Simulation summary

r²SCAN predicts that V3LiO4 (Cmmm) has a K0 of 172 GPa.

r²SCAN+U predicts that W2FeAgO8 (P2/c) has a K0 of 119 GPa.

r²SCAN gives CuCd15Ge15BiAs32 (P-4) a K0 of 61 GPa.

r²SCAN+rVV10 predicts that Cu2CdSnS4 (I-4) has a K0 of 75 GPa.

r²SCAN predicts that Al2Ru2Ti (I4/mmm) has a K0 of 203 GPa.

r²SCAN predicts that La4N2S3 (Pnnm) has a K0 of 58 GPa.

r²SCAN+D4 gives Sb2OSe2 (C2/m) a K0 of 28 GPa.

r²SCAN predicts that BaGeO3 (barium germanate) (P212121) has a K0 of 56 GPa.

r²SCAN predicts that Zn2Nb10C7 (Pm) has a K0 of 210 GPa.

r²SCAN+rVV10 gives Zn3Ni2Ge (Fd-3m) a K0 of 146 GPa.

r²SCAN+rVV10 predicts that Nb2Sn2O7 (P-1) has a K0 of 77 GPa.

r²SCAN gives Cu4Rh2Ba2P5 (I4/mmm) a K0 of 85 GPa.

r²SCAN+rVV10 gives BaCrP (P4/nmm) a K0 of 24 GPa.

r²SCAN gives Co2TbAs2 (I4/mmm) a K0 of 132 GPa.

r²SCAN+U+rVV10 gives Mg2CuO3 (P21/c) a K0 of 168 GPa.

r²SCAN predicts that Pd3Ni3Mo2W (Pmmm) has a K0 of 252 GPa.

r²SCAN gives RuTlTeO6 (P-31c) a K0 of 57 GPa.

r²SCAN gives Sn3O2F2 (Cmc21) a K0 of 19 GPa.

r²SCAN gives RbLa5O5Te3 (P4/nmm) a K0 of 48 GPa.

r²SCAN predicts that RhSm3Te2 (C2/m) has a K0 of 63 GPa.

r²SCAN gives Hf2NiGd4O12 (P1) a K0 of 152 GPa.

r²SCAN gives Zn2CuNi (Pmmn) a K0 of 151 GPa.

r²SCAN gives In2SiO5 (C2/c) a K0 of 151 GPa.

r²SCAN gives ZnV2TiC2 (P-6m2) a K0 of 181 GPa.